At the transition-state theory on HSE06-D3(BJ)//r²SCAN+rVV10 level, the reaction H* + H* → H2(g) (recombinative desorption) at the two atoms of one dimer (Si-H and Ge-H) on H-covered Si0.75Ge0.25(001)-(2×1) under −1.0% epitaxial strain, commensurate with Si (lateral cell area of 2.36 nm²) (remark: r2SCAN+rVV10 missed its lab check on barriers; a higher saddle may lie on the way; one random arrangement of the alloy; other bonds change too; the surface rearranged as it relaxed) shows a log10 of the rate constant in s⁻¹ at 400 °C of -3.0, a log10 of the rate constant in s⁻¹ at 600 °C of 0.8, a log10 of the rate constant in s⁻¹ at 800 °C of 3.2 and a log10 of the rate constant in s⁻¹ at 1000 °C of 4.8.
At the transition-state theory on rev-vdW-DF2//r²SCAN+rVV10 level, the ligand transfer O* + COF2 → O-COF* + F*, which hands F to a top Hf atom (originally bonded to 5 O) on bare a-HfO2 slab (A = 1.19 nm² per surface cell) (remark: not checked against measurements; one patch of a glass that a learned potential made) shows a log10 of the surface reaction rate constant in s⁻¹ at 150 °C, from the adsorbed state of 11.7, a log10 of the surface reaction rate constant in s⁻¹ at 250 °C, from the adsorbed state of 11.8 and a log10 of the surface reaction rate constant in s⁻¹ at 350 °C, from the adsorbed state of 11.8.
According to transition-state theory on HSE06-D3(BJ)//r²SCAN+rVV10 with a ωB97M-V cluster correction, the etch step (*Ge)(*GeH)(*Si)Si(OH) + HF(g) + H2O(g) → (*GeH)(*Si)SiF(OH) + *GeH + H2O(g) (HF breaking the Si-Ge back bond, with H2O as the proton's relay) on (100) surface of Si0.5Ge0.5 whose dimers each carry OH on silicon and H on germanium, on alternate sides of the row (initial d(Si–O) = 1.66 Å, d(Si–Si) = 2.36 Å, d(Si–Ge) = 2.39 and 2.47 Å at the reacting Si, 2.39 Å bond cleaved, 1.22 nm² supercell) (remark: r2SCAN+rVV10 missed its lab check on barriers; one random arrangement of the alloy) has a log10 k (k in s⁻¹, reaction from the adsorbed state, 25 °C) of -22.1, a log10 k (k in s⁻¹, reaction from the adsorbed state, 250 °C) of -7.2 and a log10 k (k in s⁻¹, reaction from the adsorbed state, 600 °C) of 0.7.
At the transition-state theory on HSE06-D3(BJ)//r²SCAN+rVV10 level, the reaction C-H* + MoO2Cl2 → C-MoO2Cl* + HCl (ligand exchange on a hydrogen-ended surface) on diamond(111), with one H on each top C atom (lateral cell area of 0.88 nm²) (remark: not checked against measurements; its electronic state is in doubt) shows a log10 of the surface reaction rate constant in s⁻¹, starting from the adsorbed state, at 100 °C of -33.9, a log10 of the surface reaction rate constant in s⁻¹, starting from the adsorbed state, at 200 °C of -24.0, a log10 of the surface reaction rate constant in s⁻¹, starting from the adsorbed state, at 300 °C of -17.6 and a log10 of the surface reaction rate constant in s⁻¹, starting from the adsorbed state, at 400 °C of -13.0.
According to transition-state theory on HSE06-D3(BJ)//r²SCAN+rVV10, the reaction Cl* + H* → HCl(g) (recombinative desorption) at two bonded surface atoms (Si-Cl and Si-H) on otherwise H-terminated Si(110) (lateral cell area of 1.25 nm²) (remark: r2SCAN+rVV10 missed its lab check on barriers; the products lie above the transition state) has a log10 of the rate constant in s⁻¹ at 400 °C of -6.6, a log10 of the rate constant in s⁻¹ at 600 °C of -1.9, a log10 of the rate constant in s⁻¹ at 800 °C of 1.1 and a log10 of the rate constant in s⁻¹ at 1000 °C of 3.1.
At the transition-state theory on r²SCAN+rVV10 level, the etch step *MoO2 + *Cl → MoO2Cl(g) (the Mo is an adatom, and takes Cl from the terrace) on Mo(110) at a terrace loading of 5.4 Cl/nm² (A = 1.12 nm² per surface cell) (remark: not checked against measurements; a lower path may exist; the products lie above the transition state) shows a log10(k/s⁻¹) from the start of the reaction path at 25 °C of 9.8, a log10(k/s⁻¹) from the start of the reaction path at 250 °C of 11.0 and a log10(k/s⁻¹) from the start of the reaction path at 600 °C of 11.7.
According to transition-state theory on rev-vdW-DF2//r²SCAN+rVV10, the reaction H* + H* → H2(g) (recombinative desorption) at the two atoms of one dimer (Si-H and Si-H) on H-terminated Si(001)-(2×1) with a subsurface Sb neighbour (one atom, just below the reaction site) (lateral cell area of 2.36 nm²) (remark: r2SCAN+rVV10 missed its lab check on barriers; its electronic state is in doubt) has a log10 of the rate constant in s⁻¹ at 400 °C of -1.0, a log10 of the rate constant in s⁻¹ at 600 °C of 2.4, a log10 of the rate constant in s⁻¹ at 800 °C of 4.6 and a log10 of the rate constant in s⁻¹ at 1000 °C of 6.1.
At the transition-state theory on RPBE//r²SCAN+rVV10 level, the reaction O-H* + TiCl4 → O-TiCl3* + HCl (first ligand exchange) on hydroxylated β-Ga2O3(010) surface (5.8 terminal OH nm⁻², 5.8 bridging OH nm⁻²) (lateral cell area of 1.37 nm²) (remark: r2SCAN+rVV10 missed its lab check on barriers; other bonds change too; the products lie above the transition state) shows a common logarithm of the rate constant in s⁻¹ for going from an intermediate over the barrier at 100 °C of 6.9, a common logarithm of the rate constant in s⁻¹ for going from an intermediate over the barrier at 200 °C of 8.1, a common logarithm of the rate constant in s⁻¹ for going from an intermediate over the barrier at 300 °C of 8.8 and a common logarithm of the rate constant in s⁻¹ for going from an intermediate over the barrier at 400 °C of 9.4.
According to transition-state theory on RPBE//r²SCAN+rVV10, the reaction O-Hf(OMe)3* + H2O + H2O → O-Hf(OH)(OMe)2* + MeOH + H2O (co-reactant's ligand exchange; following O-H* + Hf(OMe)4 → O-Hf(OMe)3* + MeOH; the grafted Hf is bonded to one O and one OH of the surface) on α-cristobalite SiO2(101) with 4.9 single silanols per nm² (1.63 nm² cell) (remark: r2SCAN+rVV10 missed its lab check on barriers; a lower path may exist; the products lie above the transition state) has a log10 of the surface reaction rate constant in s⁻¹, starting from the adsorbed state, at 100 °C of 10.3, a log10 of the surface reaction rate constant in s⁻¹, starting from the adsorbed state, at 200 °C of 10.8, a log10 of the surface reaction rate constant in s⁻¹, starting from the adsorbed state, at 300 °C of 11.2 and a log10 of the surface reaction rate constant in s⁻¹, starting from the adsorbed state, at 400 °C of 11.5.
According to transition-state theory on HSE06-D3(BJ)//r²SCAN+rVV10, the ligand transfer F* + Al(CH3)3 → CH3* + AlF(CH3)2, which hands CH3 to the added Zr atom (originally bonded to 6 F) on β-ZrF4(100) with one additional formula unit of ZrF4 (A = 1.54 nm² per surface cell) (remark: r2SCAN+rVV10 missed its lab check on barriers; a lower path may exist; the products lie above the transition state) has a log10 of the surface reaction rate constant in s⁻¹ at 150 °C, from the adsorbed state of 5.9, a log10 of the surface reaction rate constant in s⁻¹ at 250 °C, from the adsorbed state of 7.2 and a log10 of the surface reaction rate constant in s⁻¹ at 350 °C, from the adsorbed state of 8.1.
According to transition-state theory on HSE06-D3(BJ)//r²SCAN+rVV10, the reaction H* + H* → H2(g) (recombinative desorption) at neighbouring atoms of two dimers in one row (Si-H and Si-H) on otherwise clean Si(001) 2×1 surface with one C atom in the nearest equivalent outermost-layer site not bonded to the site (lateral cell area of 2.36 nm²) (remark: r2SCAN+rVV10 missed its lab check on barriers; a bare dimer is flat rather than buckled in some state; a state with two lone dangling bonds may have a lower, spin-polarized form) has a log10 of the rate constant in s⁻¹ at 400 °C of -2.6, a log10 of the rate constant in s⁻¹ at 600 °C of 1.2, a log10 of the rate constant in s⁻¹ at 800 °C of 3.6 and a log10 of the rate constant in s⁻¹ at 1000 °C of 5.2.
At the transition-state theory on HSE06-D3(BJ)//r²SCAN+rVV10 level, the reaction O-H* + SiH3(NiPr2) → O-SiH3* + HNiPr2 (first ligand exchange) on hydroxylated α-Al2O3(0001) surface (15.3 bridging OH nm⁻²) (lateral cell area of 1.37 nm²) (remark: r2SCAN+rVV10 missed its lab check on barriers) shows a log10 of the surface reaction rate constant in s⁻¹, starting from the adsorbed state, at 100 °C of 0.3, a log10 of the surface reaction rate constant in s⁻¹, starting from the adsorbed state, at 200 °C of 2.7, a log10 of the surface reaction rate constant in s⁻¹, starting from the adsorbed state, at 300 °C of 4.4 and a log10 of the surface reaction rate constant in s⁻¹, starting from the adsorbed state, at 400 °C of 5.5.